Simulation summary

formula  symmetry  case  method  remark  result
Mg3Al13  #38  -  r2SCAN+rVV10  -  DOS within ~0.4 eV of EF 0.324 states/eV per atom
CaMg5Y4  P4/mmm  neutral Y vacancy (8-fold site), 40-atom cell, from the pure elements  DFT-LDA  doubtful: it includes the strain energy of another functional's geometry  ΔEf 1.8 eV
TaTi3Si2Ge2  #25  -  HSE  -  DOS within ~0.4 eV of EF 0.390 states/eV per atom
Au5Al  P-62m  neutral Al-on-Au antisite (next to 2 Al and 10 Au), 36-atom cell, Au-rich  r²SCAN  doubtful: it includes the strain energy of another functional's geometry  ΔEf -0.2 eV
KAgCl3  #15  Vac_Ag^0 center, 30-atom cell  HSE  doubtful  total magnetization of the cell 1 μ_B; largest single-site spin moment (m_max) 0.286 μ_B
La10In3Sb3  #189  Vac_In^0 center, 32-atom cell, from the pure elements  r²SCAN  -  ΔEf 2.2 eV
VMoAs4  #8  -  r2SCAN+rVV10+SOC  -  DOS within ~0.4 eV of EF 0.429 states/eV per atom
Hf4InGaN2  P-6m2  (11-20) surface, 4.8 Å film  PET-MAD-S 1.6 (machine-learned potential)  -  surface energy σ 1.9 J m⁻²